First-principles data

Task: estimate the r2SCAN meta-GGA result for Ni<sub>2</sub>Pt [#141].
Answer: mean atomic volume 12 Å³ per atom

Task: estimate the r2SCAN meta-GGA result for GdIrGe [#62].
Answer: mean atomic volume 19 Å³ per atom

Task: estimate the r2SCAN meta-GGA result for VFe6Ge [P4/mmm].
Answer: mean atomic volume 12 Å³ per atom

Q: What does r2SCAN+U give for Mn16O31S [Fmm2]?
A: The mean atomic volume is 9 Å³ per atom.

Q: What does r2SCAN meta-GGA give for Mg<sub>32</sub>MnPt<sub>16</sub>Sn<sub>15</sub> [#42]?
A: The mean atomic volume is 19 Å³ per atom.

Task: estimate the r2SCAN+rVV10 result for Cs4PbCl6 [R-3c].
Answer: mean atomic volume 37 Å³ per atom

Task: estimate the r2SCAN meta-GGA result for Y<sub>7</sub>Pt<sub>3</sub> [#186].
Answer: mean atomic volume 27 Å³ per atom

Task: estimate the r2SCAN meta-GGA result for Ti<sub>5</sub>Re<sub>11</sub> [#221].
Answer: mean atomic volume 15 Å³ per atom